r2SCAN+SOC run on LaCuGa2Al4 (P4/mmm) finished: V/N = 18.5 Å3/atom
GGA-PBEsol run on Mg2Sc2Ni (Fmmm) (remark: doubtful: the k-mesh, or the interpolation on it, may be too coarse) finished: V/N = 19.8 Å3/atom